Calculated properties

compound, symmetry, case, method, result
Hg₂STe, No. 156, ε_biax = -0.5% in the (0001) plane, Stillinger-Weber (force field), "E(ε) − E(0) 0.351 meV per atom; average in-plane normal stress (+ tensile, − compressive) -0.371 GPa"
Re3B, Cmcm, +2% uniaxial strain along [100], PET-OMat-S (machine-learned potential), "E(ε) − E(0) 4.907 meV per atom; σ (uniaxial, tension positive) 6.249 GPa"